First-principles data

HSE06 run on ordered Cd0.2Zn0.8Te(1 0 0) slab [#82], 9.7 Å thick film finished: ionization potential = 5.77 eV
HSE03 run on YScN2 [C2/m], (010) surface, 9.9 Å film finished: ionization potential = 3.55 eV
HISS run on GaZn2AgO4(1 0 0) slab [#121], 12.0 Å thick film finished: ionization potential = 8.29 eV
HSE06 run on HfS2, Zr replacing Hf in a sheet, 1 in every 16 substituted finished: ionization potential = 6.98 eV